DFT results

- cubic Co [No. 225], F diffusing interstitially, ferromagnetic phase, highest saddle-point configuration of the 3D diffusion pathway, 7 Co in the first shell of F: RPBE minimum F-Co distance 1.92 Å, d(F–nearest ideal Co site) 1.47 Å, fluorine hopping distance 1.54 Å
- gas-phase dissociative ionization e⁻ + VCp → V + Cp⁺ + 2 e⁻: ωB97M-V//ωB97X-D3(BJ) (remark: not checked against measurements; unsure, as CCSD(T) disagrees; a ground state's spin is unsure) 0 K thermochemical limit for the reaction 11.73 eV
- Cl_i in a-In-Zn-O (In:Zn = 1:5), site optimized at q = -1 to chloride, Cl bound to Zn neighbors at 2.35 Å, 2.52 Å and 2.61 Å, εF at the CBM, Cl chemical potential from ½Cl2: r2SCAN (remark: a learned potential made the glass; not checked against measurements; one site in one model) E_form, charge state -1 -0.65 eV
- short-circuited Pd(001)/KNbO3(001)/Pd(001) capacitor with a tetragonal P4mm film, 16 cation planes thick, ending in NbO2 below and KO above, fcc Pd strained to fit the film, abrupt single-domain model, polarized toward the top interface, planes counted from the interface that the polarization points away from: r²SCAN+rVV10 (remark: not checked against measurements) average Bader charge of the cations in cation plane 13 2.84 e, average Bader charge of the cations in cation plane 14 0.83 e, average Bader charge of the cations in cation plane 15 2.81 e, average Bader charge of the cations in cation plane 16 0.80 e